First-principles data

amorphous oxide with a metal composition of In:Ga:Zn = 2:1:1, mean spectrum of 8 random O atoms, non-defective cell, melt-quench realization 6, spectrum broadened by 1 eV, photon energies calibrated using the experimental ZnO peak; LAK with a full core hole on r2SCAN geometries (remark: such values missed their lab check; a learned potential made the glass); onset of the O K-edge absorption (where the cross-section reaches 0.25 Mb) 531.81 eV; centroid of the O K-edge absorption (over 528 to 548 eV) 538.46 eV; peak energy of the O K-edge absorption (1st of 2 peaks) 534.2 eV; peak energy of the O K-edge absorption (2nd of 2 peaks) 537.7 eV